Calculated properties

r2SCAN meta-GGA gives Mg$_2$HgAs$_2$(1 1 4) surface (#142) a surface energy of 0.5 J/m^2. r2SCAN meta-GGA predicts that the (10-14) surface of SrNi2Si (R-3m) (no spin) has a surface energy of 1.2 J/m^2. r2SCAN meta-GGA predicts that ScAlTeO$_6$(11$\bar{2}$0) surface (#150) has a surface energy of 1.4 J/m^2. r2SCAN meta-GGA predicts that the (11-20) surface of Cu3Zn2S5 (R3m) has a surface energy of 0.6 J/m^2.